thermal atomic layer deposition of Rh on Rh(111) using CpRh(CO)2 and O$_{3}$, doses: 10 Pa for 2 s then 100 Pa for 10 s, with 5 s purges by a mean-field microkinetic model on RPBE//rev-vdW-DF2 (worse than guessing on published processes) (remark: this model missed its lab check; the model has no sink for the precursor's carbon, so any that stays limits growth; no sign that the precursor is stable) → highest temperature of the ALD window (scanned from 50 to 400 °C) 400 °C
thermal atomic layer deposition of ruthenium on Ru(0001) from CpRu(CO)2CH3 followed by O$_{2}$ and then CH$_{3}$OH, doses: 10 Pa for 2 s then 100 Pa for 10 s then 100 Pa for 10 s, with 5 s purges by a mean-field microkinetic model on r²SCAN+rVV10//rev-vdW-DF2 (worse than guessing on published processes) (remark: this model missed its lab check; the model has no sink for the precursor's carbon, so any that stays limits growth; no sign that the precursor is stable) → highest temperature of the ALD window (scanned from 50 to 400 °C) 400 °C